Q: What does GGA-PBEsol give for a neutral C-on-Ge antisite defect (C(Ge)) (next to 3 C) in rhombohedral C1 Ge3 (space group R3m) (28-atom cell)?
A: The electronic density of states near the Fermi level (within about 0.4 eV) is 0.266 states/eV per atom.